RPBE//rev-vdW-DF2 predicts that the reaction HCOOH* → HCO* + OH* on Ir(111) precovered with 1.9 hfac per nm² (1.61 nm² cell, hfac: hexafluoroacetylacetonate) (remark: any barrier to entering the layer is left out) has an energy of the transition state relative to the gas-phase reactant of 1.30 eV. harmonic transition-state theory on rev-vdW-DF2 gives the SiHCl3* → SiHCl2* + Cl* elementary reaction on Si-terminated IrSi ((011) facet, axes b < a < c) with an Ir precoverage of 19.1 per nm² (A = 1.57 nm²) (remark: this method missed its lab check on clean surfaces' barriers; the surface itself rearranges; the saddle is mainly another motion than the bond's breaking) a log10 of the reaction probability per collision from the gas (300 °C) of -0.4. PBEsol on HSE06 geometries gives Al on Sn's site next to In on Sn's site in rutile SnO2 in P42/mnm (charge -1, spin 1/2, about Cs symmetry, nucleus: In with 6 O at 2.11 to 2.31 Å, part of the defect, 2.31 Å from the atom with the most spin) (remark: the isotropic part lacks core polarization) an isotropic ¹¹⁵In hyperfine coupling a of -64.7 MHz and an axial ¹¹⁵In hyperfine coupling b (A∥ = a + 2b) of -1.72 MHz. ωB97M-V/SMD//B3LYP-D4 gives the TS3 structure on the Si–Ge cleavage pathway of SiH2(GeH3)-GeH3 (a molecular model of SiGe) reacting with HF in water (6 further explicit waters, etchant at 1 mol/L, associative path; at this point: H transfer) a Si-Ge Wiberg bond order (bond to the leaving group) of 0.03, an intrinsic atomic orbital charge on the central Si of 0.93 e and an intrinsic atomic orbital charge on the leaving Ge of -0.15 e. LC-ωPBE-D3(BJ)/SMD//B3LYP-D4 gives the Ge–Ge bond-breaking reaction of N(CH3)4⁺/OH⁻ with GeH2(OH)-GeH3, a cluster model for germanium, in water (extra explicit H2O: 3, etchant: 1 mol/L, preassociated, mechanism: associative) (remark: this method missed its lab check) a Gibbs energy of the reactant complex relative to the separated reactants (25 °C) of 6.1 kJ/mol, a Gibbs energy of the first transition state relative to the separated reactants (Ge-O forms and H transfer, 25 °C) of 36.7 kJ/mol, a Gibbs energy of the first intermediate relative to the separated reactants (adduct, 25 °C) of 24.6 kJ/mol, a Gibbs energy of the second transition state relative to the separated reactants (Ge-Ge breaks, 25 °C) of 75.9 kJ/mol, a Gibbs energy of the second intermediate relative to the separated reactants (with the bond broken and a new group on the center, 25 °C) of 63.4 kJ/mol and a Gibbs energy of the third transition state relative to the separated reactants (H transfer, 25 °C) of 77.2 kJ/mol. HSE06-D3(BJ)//r2SCAN+rVV10 gives the etch step (*N)2(*NH)SiH + H2O(g) → (*N)2(*NH)Si(OH) + H2(g) (H2O replacing H) on β-Si3N4(0001) with 6.0 Si-H and 6.0 NH per nm² (1.50 nm² cell) a theoretical gap of the thin slab with its surface states (before the step) of 4.91 eV, a highest occupied level of the slab (before the step, relative to vacuum) of -5.74 eV, a lowest unoccupied level of the slab (before the step, relative to vacuum) of -0.83 eV, a theoretical gap of the thin slab with its surface states (at the transition state) of 4.96 eV, a theoretical gap of the thin slab with its surface states (after the step, with any gaseous product gone) of 4.83 eV and a highest occupied level of the slab (after the step, with any gaseous product gone, relative to vacuum) of -5.61 eV. r2SCAN on HSE06 geometries predicts that substitutional magnesium on the boron site adjacent to substitutional oxygen on the nitrogen site in h-BN (at the measured lattice, charge +1, spin 1/2, about Cs symmetry, nucleus: Mg with 1 O at 1.95 Å and 3 N at 1.95 to 2.12 Å, part of the defect, 1.95 Å from the atom with the most spin) has a quadrupole coupling eQVzz/h of ²⁵Mg of -11.3 MHz and a net spin on the atom (in its Voronoi cell) of 0.000 electrons. ωB97M-V/SMD//B3LYP-D4 predicts that the breaking of the Sc-O bond in a cluster model of Sc2O3, Sc(OH)2(H2O)-OSc(OH)2(H2O), by aqueous H2O2 along a pathway that preserves the latter's O-O bond (3 additional explicit water molecules, 1 M etchant, pathway in which the metal first binds the incoming group) (remark: this method missed its lab check; includes the metal's uptake of water; the metal may hold too few waters; forms with a further bridge, which can be much lower, were left out) has an electronic energy of the reactant complex relative to the separated reactants of -159.8 kJ/mol, an electronic energy of the first transition state relative to the separated reactants (Sc-O forms) of -147.8 kJ/mol, an electronic energy of the first intermediate relative to the separated reactants (with the bond whole and a new group other than water on the metal) of -149.2 kJ/mol, an electronic energy of the second transition state relative to the separated reactants (H transfer) of -148.1 kJ/mol, an electronic energy of the second intermediate relative to the separated reactants (with the bond whole and a new group other than water on the metal) of -170.3 kJ/mol and an electronic energy of the third transition state relative to the separated reactants (Sc-O breaks) of -130.4 kJ/mol.